Calculated properties

[r2SCAN meta-GGA] NdAg2Zn3 (P6/mmm) (remark: 4f moments left out): net magnetic moment = 0.0 μB/atom
[r2SCAN+rVV10] MgBeSn2As4 (I-42m): net magnetic moment = 0.0 μB/atom
[r2SCAN meta-GGA] Ir3Mo (Pm-3m): net magnetic moment = 0.1 μB/atom
[HSE06 hybrid DFT] CdCu2GeTe3Se (Cm): net magnetic moment = 0.0 μB/atom
[r2SCANh] CaMg4Hg3Si8P16 (I-4): net magnetic moment = 0.0 μB/atom
[vdW-DF3-opt2] NbSe2 (P63/mmc): net magnetic moment = 0.0 μB/atom
[r2SCAN meta-GGA] Cr3ScMg2S8 (R-3m) (remark: the magnetic order is undecided): net magnetic moment = 0.6 μB/atom
[HSE06+D3] InScTe3 (Cmc21): net magnetic moment = 0.0 μB/atom
[r2SCAN meta-GGA] AgHf2N (P63/mmc): net magnetic moment = 0.0 μB/atom
[r2SCAN+rVV10] HfCuTlS3 (Cmcm): net magnetic moment = 0.0 μB/atom
[r2SCAN meta-GGA] In3Pd4Sc (I4/mmm): net magnetic moment = 0.0 μB/atom
[r2SCAN+rVV10] ZnTi3O (Pm-3m): net magnetic moment = 0.0 μB/atom
[r2SCAN+rVV10] LaAsP4 (P21/m): net magnetic moment = 0.0 μB/atom
[r2SCAN+rVV10] Ag2GeO3 (P212121): net magnetic moment = 0.0 μB/atom
[r2SCAN+rVV10] Cu2BaO2 (I41/amd): net magnetic moment = 0.0 μB/atom
[r2SCAN meta-GGA] HgNb2O6 (Pbcn): net magnetic moment = 0.0 μB/atom